DFT results

| Crystal | Symmetry | Theory | Cell volume per atom [A^3/atom] |
|---|---|---|---|
| Y2TaBiO8 | I-4m2 | HSE06 | 15.1 |